Calculated properties

lanthanum oxybromide (LaOBr) (space group P4/nmm, #129) by DFT-r2SCAN (remark: without LO-TO splitting) -> highest phonon wavenumber at q = 0 (without LO–TO splitting) 455 cm⁻¹
B8 magnesium telluride, shear strain of +3% between the [1-100] and [11-20] directions by r2SCAN+D3(BJ)-ATM (remark: without LO-TO splitting) -> highest phonon wavenumber at q = 0 (without LO–TO splitting) 313 cm⁻¹
CdGa4Bi4Te (space group R3m), +3% biaxial strain in the (11-20) plane by DFT-r2SCAN (remark: without LO-TO splitting) -> highest phonon wavenumber at q = 0 (without LO–TO splitting) 179 cm⁻¹
Nb5VMo2 (space group C2, #5), -3% axial strain in the [100] direction by PET-OMat-S (machine-learned potential) (remark: without LO-TO splitting) -> highest phonon wavenumber at q = 0 (without LO–TO splitting) 249 cm⁻¹
Sr3Se2Te (space group P-3m1) by DFT-r2SCAN (remark: without LO-TO splitting) -> highest phonon wavenumber at q = 0 (without LO–TO splitting) 177 cm⁻¹
Ta3Pt (space group Pm-3n) by MACE-MPA-0 (machine-learned potential) (remark: without LO-TO splitting) -> highest phonon wavenumber at q = 0 (without LO–TO splitting) 146 cm⁻¹
RbSrBiBr6 (space group P312, #149) by optPBE-vdW (remark: without LO-TO splitting) -> highest phonon wavenumber at q = 0 (without LO–TO splitting) 152 cm⁻¹
NaH4WNS4 (space group I-4, #82) by rVV10 (remark: without LO-TO splitting) -> highest phonon wavenumber at q = 0 (without LO–TO splitting) 3183 cm⁻¹
MgScPdSn (space group F-43m, #216) by PET-OMAD-S (machine-learned potential) (remark: without LO-TO splitting) -> highest phonon wavenumber at q = 0 (without LO–TO splitting) 237 cm⁻¹
MgPt5 (space group Cmmm), +1.5% uniaxial strain along [100], other dimensions held by DFT-PBEsol (remark: without LO-TO splitting) -> highest phonon wavenumber at q = 0 (without LO–TO splitting) 290 cm⁻¹
InGa3P2As2 (space group R3m) by MACE-MPA-0 (machine-learned potential) (remark: without LO-TO splitting) -> highest phonon wavenumber at q = 0 (without LO–TO splitting) 343 cm⁻¹
dititanium carbide (Ti2C) (space group Fd-3m, #227) by DFT-r2SCAN (remark: without LO-TO splitting) -> highest phonon wavenumber at q = 0 (without LO–TO splitting) 722 cm⁻¹
Ca2Pd3Sn2 (space group R3m, #160) by PET-OMAD-S (machine-learned potential) (remark: without LO-TO splitting) -> highest phonon wavenumber at q = 0 (without LO–TO splitting) 238 cm⁻¹
Ba3Sb2O8 (space group R-3m, #166), +2.4% biaxial strain in (0001), no Poisson relaxation by DFT-HSE06 (remark: without LO-TO splitting) -> highest phonon wavenumber at q = 0 (without LO–TO splitting) 780 cm⁻¹
VFe3 (space group Pm-3m, #221), uniaxially strained by +1% along [111], zero transverse strain by CHGNet 0.3.0 (machine-learned potential) (remark: without LO-TO splitting) -> highest phonon wavenumber at q = 0 (without LO–TO splitting) 239 cm⁻¹
Ag4SiGeSe6 (space group Cm, #8) by DFT-r2SCAN (remark: without LO-TO splitting) -> highest phonon wavenumber at q = 0 (without LO–TO splitting) 442 cm⁻¹